We ran PBEsol on MnTiCl6 (manganese titanium chloride) (space group R-3) and found that its average volume per atom is 21.6 Å^3/atom.

We ran PBEsol+DMFT on MnCr2GeSe6 (space group R3) and found that its largest lasting magnetic moment of any d shell in the paramagnetic regime is 4.009 μB and its largest instantaneous d-electron local moment is 4.114 μB.

When Li2In2SiS6 (space group Cc) is calculated with r2SCAN, the Debye characteristic temperature from elastic data is 287.1 K.

We ran PET-OMat-S (machine-learned potential) on intermetallic Ti5Co3 (space group P4/mmm) (pressurized to 9 GPa) and found that its average volume per atom is 13.3 Å^3/atom.